- intermediate in the aqueous oxidation of the Si-Ge bond of SiH(GeH3)(OH)-GeH3 (a cluster model of SiGe) by H2O2 with HF, 3 further explicit waters, etchant at 1 mol/L, its parts already together, multistep oxidation; at this point: adduct: ωB97M-V/SMD//B3LYP-D4 Wiberg bond index of the Si–Ge bond to the leaving group 0.96, central Si atomic charge (IAO) 0.69 e, leaving Ge atom charge (IAO) 0.21 e
- cyclo[CH2CHCHCHCHCHCHCH]* + O* → cyclo[CCHCH2CHCHCHCHCH]* + OH* on Rh(100): optB88-vdW//rev-vdW-DF2 (remark: not checked against measurements) Δ_rE for separately adsorbed species 0.27 eV
- monoclinic gallium oxide, Rh substitutional on Ga (RhGa), octahedral Ga site, neutral, 1e20 defects/cm³, axes b < c < a: HSE06 (partly with r2SCAN force constants) + T-matrix and Boltzmann transport (remark: the same calculation in r2SCAN missed its lab check) a-axis phonon thermal conductivity at room temperature 12.0 W m-1 K-1, κ_ph (∥ b, T = 300 K) 19.2 W m-1 K-1, κ_ph (⊥ ab, T = 300 K) 16.1 W m-1 K-1
- InGaZnO4 (P2/m), Li on Zn's site next to interstitial F, with its cations ordered, net spin 3 μB at charge +1 and 2 μB at charge 0, in a metastable form at charge 0: HISS + one-dimensional multiphonon theory with HSE06 coupling (remark: the same atoms are lower as another defect; from an extrapolated curve; other routes probably dominate; such values missed their lab check badly, and real capture can be far faster) direct non-radiative multiphonon capture cross-section for electrons at room temperature, defect initially in charge state +1 1.9e-22 cm²
- reaction CuCl* → Cu* + Cl* on Al/Cu-terminated η2-CuAl(001) (axes b < c < a): harmonic transition-state theory on optB88-vdW//rev-vdW-DF2 (remark: the same calculation in rev-vdW-DF2 missed its lab check on barriers) log10 k_fwd (s⁻¹) at 200 °C 8.4, log10 k_fwd (s⁻¹) at 300 °C 9.1, log10 k_fwd (s⁻¹) at 400 °C 9.6, log10 of the site-normalized backward rate constant in s⁻¹ at unit coverages, 300 °C 10.1, log₁₀ of the surface reaction probability per collision from the gas phase at 300 °C 0.0
- HBr/Ge(100) at a coverage of 4.7 HBr per nm² (starting from the clean p(2×2) buckled-dimer surface), recoil ejection of Br from the surface, kick along the outward normal to the Br atom, which has 1 Br-Ge bond to the surface and is outermost, 1.28 nm² cell at 0 K: r2SCAN molecular dynamics (remark: this method missed its lab check on differences between elements' cohesive energies) minimum recoil energy for ejection 3.90 eV, ratio of threshold recoil energy to frozen-atom removal energy 1.18
- bare In0.5Ga0.5As(110), surface In atom (bonded to 3 As, and to 2 O of the adsorbate; 2.4 Å below the adsorbate-free surface's top heavy atom) beside intact adsorbed RuO4, coverage 0.69 per nm²: PBEsol ΔSCF on r2SCAN+rVV10 geometries (remark: its lab check passed, but had no case like this; the alloy is an ordered stand-in; its calibration, in a metal, may not carry over; a bond of the surface opens) E_B(In 3d5/2) (adsorbate-free surface E_vac = 0, calibrated to one experimental line) 448.88 eV
- aqueous conversion of [Fe(C4H5NO4)(H2O)3]⁺ (distorted octahedral, sextet, ligand bound by 1 amine N and 2 carboxyl O) to [Fe(C4H5NO4)(H2O)4]⁺ (capped trigonal prismatic, sextet, ligand bound by 1 amine N and 2 carboxyl O), balanced by liquid water; ligand, in any protonation state: iminodiacetate: ωB97M-V/SMD//B3LYP-D4 with no outer waters (remark: not checked against measurements) standard Gibbs free energy change at 25 °C 23.0 kJ/mol
- CH3CH2I(a) → CH3CHI(a) + H(a) on Ir(111) precovered with 1.9 hexafluoroacetylacetonato ligands/nm², 1.61 nm² cell, hfac: hexafluoroacetylacetonate: r2SCAN+rVV10//rev-vdW-DF2 (remark: the same calculation in rev-vdW-DF2 missed its lab check on clean surfaces' barriers; the clean surface's cell may differ in width) transition-state destabilisation relative to the clean surface, both energies referenced to the gas (positive = less stable) -0.24 eV
- bare Mo(110), surface Mo atom (bonded to 10 Mo, and to 2 Cl and W of the adsorbate; 0.2 Å above the adsorbate-free surface's top heavy atom) beside reacted WCl6 (split into Cl2W (on Mo) and 4 × Cl (on Mo)), coverage 0.89 per nm²: RPBE ΔSCF on r2SCAN+rVV10 geometries (remark: its lab check passed, but had no case like this; other products may be lower) BE(Mo 3d5/2) relative to the Fermi edge with single-line experimental calibration 227.85 eV, XPS chemical shift of Mo 3d5/2 from the substrate component -0.04 eV
- ZrSiO4 (amorphous), reaction Zr-O + NH3 → Zr-NH2 + H-O of one molecule with one Zr-O bond, at one 2.19 Å bond picked as typical, with the attacked Zr bonded to 7 O, and the leaving O to 1 Si and 2 Zr at angles of 102° and 105° to the bond: r2SCAN+rVV10 (remark: barely checked against measurements; a learned potential made the glass; other bonds change too; probably about 0.2 eV too low, to judge by coupled cluster on molecules; the search is unsure in glasses with a metal; includes the molecule's move from another atom, where it may react more easily; leaves out any barrier to the bond's final parting) activation energy E_a from the lowest-energy pre-reaction state at the bond 1.59 eV
- LaCl3 (10-10), reaction La(Me2amd)3* → La vacancy + La(Me2amd)3(g) (Me2amd = N,N'-dimethylacetamidinate) at a top La atom (originally bonded to 8 Cl), 1.96 nm² cell: rev-vdW-DF2//r2SCAN+rVV10 (remark: not checked against measurements; a state may be metastable) E_des of the etch product 3.71 eV